Computed values

Calculations on a (10-11)-oriented ScPd3Au3 surface (R-3, #148) (film 11.8 angstroms in thickness) with DFT-PBEsol yield a work function of 4.8 eV. With DFT-r2SCAN, we obtain for a (11-20)-oriented YAgAl surface (P-6m2, #187) (film 4.6 angstroms in thickness) (remark: doubtful: the cells may differ in a second way, such as a distortion that only some of them made, so their differences needn't come from the stated change) a distance between the film's outermost nuclei of 2.369 Å. Calculations on a (11-20)-oriented SrPdF6 surface (R-3m, #166) (film 14.5 angstroms in thickness) with optB88-vdW (remark: doubtful: it includes the strain energy of another functional's geometry) yield a surface energy of 0.4 J/m². With DFT-r2SCAN, we obtain for Y3Ag2Al (P-3m1, #164) a lattice constant a of 5.115 Å and a lattice constant c of 6.317 Å. With DFT (LDA), we obtain for the (101) surface of Fe2Ir3Zn (P4/mmm) (10.4 Å film) a work function of 4.4 eV. With r2SCAN+rVV10, we obtain for ZnFePO5 (P-1, #2) a largest spin moment on one atom of 3.944 μB. Calculations on MgCd3S2Se2 (R3m, #160) with MACE-MPA-0 (machine-learned potential) yield a shear modulus (Hill average) of 14.08 GPa, a Young's modulus (Hill average) of 38.32 GPa, an elastic constant C11 of 69.97 GPa, an elastic constant C12 of 35.97 GPa, an elastic constant C13 of 30.95 GPa and an elastic constant C33 of 76.66 GPa. Calculations on a (11-20)-oriented RbLi2BiCl6 surface (R-3, #148) (film 9.9 angstroms in thickness) with EV93 (remark: doubtful: the cell's symmetry or starting geometry may have kept it from a lower structure) yield an ionization potential of 6.7 eV. With DFT-HSE06, we obtain for HfTi2Fe3Ir2RhGa3 (Cm, #8) an energy of mixing from HfTi2Fe3Rh3Ga3 and HfTi2Fe3Ir3Ga3 in the Imm2 structure of 1.270 meV/atom. Calculations on a neutral Rh-on-Si antisite (9-fold site) in HfRh6Si4 (P-6m2, #187) (33-atom supercell) with DFT-r2SCAN yield a density of states within about 0.4 eV of the Fermi level of 0.590 states/eV per atom. With DFT-r2SCAN, we obtain for Nb3VAs4Te4 (C2, #5) a mean distance from Nb to its 9 nearest neighbours of 2.841 Å and a mean distance from V to its 9 nearest neighbours of 2.854 Å. With DFT (LDA), we obtain for a (101)-oriented Fe2PtPdNi2 surface (P4/mmm, #123) (film 10.2 angstroms in thickness) a density of states within about 0.2 eV of the Fermi level of 1.123 states/eV per atom, a spin polarisation near the Fermi level of -65.66 % and a largest spin moment on one atom of 3.071 μB.